Simulation summary

At the PBE level, Al6AgAu (space group P4/mmm) shows a density of 5.777 g/cm³, a mean distance to the nearest neighbour of 2.872 Å, a mean distance from Ag to its 12 nearest neighbours of 2.873 Å and a mean distance from Au to its 12 nearest neighbours of 2.873 Å.